First-principles data

H-covered Si(110), reaction H* + H* → H2(g) (recombinative desorption) at two top atoms that surface each other across a trough (Si-H and Si-H), 1.25 nm² cell / rev-vdW-DF2//r2SCAN+rVV10 (remark: r2SCAN+rVV10 missed its lab check on barriers) / activation energy barrier (E<sub>a</sub>) 2.30 eV / reverse barrier from the adsorbed products 0.10 eV
a-SiO<sub>2</sub> (4.1 Si-CH<sub>3</sub>/nm²), etch step (*O)3Si(CH3) + HF(g) + H2O(g) → (*O)3SiF + CH4(g) + H2O(g) (HF replacing CH3, with H2O as the proton's relay), surface Si with pre-reaction bonds to O of 1.61, 1.64 and 1.66 Å and to C of 1.84 Å, of which the 1.84 Å one breaks, lateral cell area 1.45 nm² / HSE06-D3(BJ)//r2SCAN+rVV10 with a ωB97M-V cluster correction (remark: r2SCAN+rVV10 missed its lab check on barriers; a lower path may exist; may include the release of crowding strain; one patch of a glass that a learned potential made; one site of one small amorphous model) / E<sub>act</sub> (adsorbed reactants → TS) 2.56 eV / barrier height relative to the separated reactants 1.67 eV / reverse barrier from the adsorbed products 3.78 eV